DFT results

ωB97X-D3(BJ) predicts that the gas-phase protolysis Cu(P(CH3)3)(acac) + N2H4 → Cu(P(CH3)3)(NH2NH) + Hacac (Hacac: acetylacetone (enol), acac: acetylacetonate) has a length of the newly formed Cu–N bond in the first product of 1.83 Å, a Mayer bond index for the Cu-N bond formed in the first product of 0.94, a Cu Hirshfeld charge (first product) of 0.23 e, a length of the newly formed H–O bond in the second product of 1.01 Å and a Mayer bond order of the second product's new hydrogen–oxygen bond of 0.86.